Simulation summary

Compound, System, Theory, Result
C15 LaAl2, -, PBE, "near-Fermi-level density of states (DOS, window half-width ≈ 0.2 eV) 0.631 states/eV per atom"
half-Heusler LiZnP, at 3 gigapascals, HSE06, calculated minimum direct energy gap 2.850 eV